* Cu7Ge3 [C2/m]: r2SCAN V/N 12.8 Å³ per atom
* ThCu4Al8 [I4/mmm]: r2SCAN V/N 15.4 Å³ per atom
* Ti$_4$YN$_6$ [Cmcm]: r2SCAN density 5.24 g/cc, decomposition energy ΔE$_d$ (compound minus competing phases) -27 meV/atom, atomisation energy per atom 6.52 eV/atom, D(E$_F$) 0.16 per eV per atom
* Mn$_7$YO$_{12}$ [Im$\bar{3}$]: r2SCAN bulk modulus K 213 GPa